DFT-PBEsol run on 4H-SiC [P63mc], La on C's site, 4H polytype, hexagonal (h) C site, charge +2, 1 unpaired electron, La relaxed off the site (remark: from a small supercell, whose images affect the defect strongly; sensitive to a small gap between the defect's levels) finished: on-site spring constant k_min of lanthanum in the most compliant direction = 12.0 eV/Å², on-site IFC of La (intermediate axis) = 14.7 eV/Å², largest eigenvalue of the on-site force-constant matrix of La = 16.7 eV/Å²